DFT results

1. CaO2(001)/CaSe(100) junction: r2SCAN+rVV10 work of separation W_sep 0.486 J/m2, minimum interfacial distance 2.39 Å, interface dipole potential step ΔV -0.640 eV